DFT results

* Ga2 In1 Sc1 (No. 123): r2SCAN meta-GGA shear modulus 32.9 GPa, Young's modulus 86.3 GPa, Poisson ratio 0.31, density 6.57 g/cm³, hydrostatic bulk modulus 75.7 GPa, universal anisotropy index 0.24
* Ga1 I4 V1 (No. 10): r2SCAN+U+rVV10 plasma frequency 0.82 eV, rms Fermi velocity 1.82 ×10⁵ m/s, resistivity times mean free path 141 ×10⁻¹⁶ Ω m², lowest plasma frequency 0.14 eV, highest plasma frequency 1.08 eV, resistivity times mean free path along best axis 83.4 ×10⁻¹⁶ Ω m²
* Ge4 Ni3 Sr2 Zn1 (No. 115): r2SCAN meta-GGA interband ε2 (3 eV) 8.2, interband ε2 (5 eV) 7.7
* Br1 Cl2 Cs5 O1 (No. 71): r2SCAN+rVV10 quadrupole coupling size (Br) 18.1 MHz, highest NQR line (Br) 9.13 MHz, field gradient Vzz (Cl) -1.40 ×10²¹ V/m², field gradient's asymmetry (Cl) 0.64, quadrupole coupling size (Cl) 2.76 MHz, highest NQR line (Cl) 1.47 MHz
* In3GaSn3 (P-1): r2SCAN meta-GGA electrons per atom (filled shells, Ga 4p) 1.9, band centre from the Fermi level (filled shells, Ga 4p) -3.51 eV, electrons per atom (filled shells, Sn 5s) 1.5, band centre from the Fermi level (filled shells, Sn 5s) -6.77 eV, electrons per atom (filled shells, Sn 5p) 2.4, band centre from the Fermi level (filled shells, Sn 5p) -2.94 eV
* In4 O12 Sn3 (No. 2): r2SCAN meta-GGA hole mass (at 8° from the normal to the bc plane) 6.2 m_e, hole mass (at 4° from c) 10 m_e, hole mass (at 12° from b) 21 m_e
* K3Li2F7 (P2/m): HSE06 hybrid DFT calculated band gap 0.00 eV
* Cr3 Cu2 S8 Ta1 (No. 166): HSE06 hybrid DFT calculated least direct gap 0.51 eV
* Cu4 Mg1 Si2 (No. 166): r2SCAN meta-GGA volume 13.8 Å³ per atom
* Y3MgAl8 (R3m): r2SCAN meta-GGA mean Bader basin volume (Y) 17.1 Å³, mean Bader basin volume (Mg) 7.4 Å³, mean Bader basin volume (Al) 22.3 Å³
* Nb2PdPt (Cmmm): r2SCAN meta-GGA absorption of a small sphere in water (400 to 700 nm) 14 μm²/μm³, absorption of a small sphere in water (700 to 1350 nm) 3.8 μm²/μm³
* alpha-MgCl₂ (No. 166): r2SCAN+rVV10 mean electron effective mass 0.38 electron masses